Simulation summary

VWRu intermetallic in P4/nmm, tetragonal, (100) face, 4.5 Å thick film by DFT (PBEsol) → surface energy 3.45 J/m^2
IrPd$_3$ intermetallic in I4/mmm, tetragonal, (100) face, 5.8 Å thick film by HSE06 hybrid DFT (remark: doubtful: it includes the strain energy of another functional's geometry) → surface energy 1.89 J/m^2
Na$_3$CoO$_2$ (sodium cobalt oxide) in P4$_2$/mnm, tetragonal, (100) face, 4.6 Å thick film by HISS (remark: doubtful: it includes the strain energy of another functional's geometry) → surface energy 0.52 J/m^2
Sc$_3$Ru$_2$Pt intermetallic in P4/mmm, tetragonal, (110) face, 9.1 Å thick film by DFT (PBEsol) → surface energy 2.00 J/m^2
Ta2Mo2C3 in C2/m, (001) surface, 10.4 Å film by DFT (PBEsol) → surface energy 2.54 J/m^2
BaAu3Ge in I4mm, (100) surface, 7.1 Å film by DFT (PBEsol) → surface energy 0.74 J/m^2
ScAl2Si2 in P-3m1, (11-20) surface, 10.3 Å film by SCAN+rVV10 (remark: doubtful: it includes the strain energy of another functional's geometry) → surface energy 1.30 J/m^2
TiRh$_2$Sn intermetallic in I4/mmm, tetragonal, (100) face, 4.1 Å thick film by PET-MAD-S 1.6 (machine-learned potential) → surface energy 1.79 J/m^2
BaSr$_3$Pd intermetallic in Cmc2$_1$, orthorhombic, (110) face, 7.4 Å thick film by WC (remark: doubtful: it includes the strain energy of another functional's geometry) → surface energy 0.72 J/m^2
Fe$_3$Pt$_2$Ni intermetallic in C2/m, monoclinic, (100) face, 12.8 Å thick film by DFT (PBEsol) → surface energy 1.77 J/m^2
SnPtGe in F-43m, (110) surface, 4.4 Å film by optB88-vdW → surface energy 0.71 J/m^2
MoFe$_2$Pt$_3$ intermetallic in P4/mmm, tetragonal, (110) face, 7.6 Å thick film by MS-B86bl (remark: doubtful: it includes the strain energy of another functional's geometry) → surface energy 2.51 J/m^2
BaAgSbSe$_3$ (010) surface in P2$_1$/m, monoclinic, 10.6 Å thick film by MACE-MPA-0 (machine-learned potential) → surface energy 0.42 J/m^2
V$_3$Cu intermetallic in Cmmm, orthorhombic, (100) face, 9.2 Å thick film by DFT (PBEsol) → surface energy 2.72 J/m^2
SrZn$_3$ intermetallic in Pmmn, orthorhombic, (100) face, 10.7 Å thick film by HISS (remark: doubtful: it includes the strain energy of another functional's geometry) → surface energy 0.83 J/m^2
Ag$_2$SnSe$_2$Te (010) surface in Cmc2$_1$, orthorhombic, 3.8 Å thick film by DFT-LDA (remark: doubtful: it includes the strain energy of another functional's geometry) → surface energy 0.35 J/m^2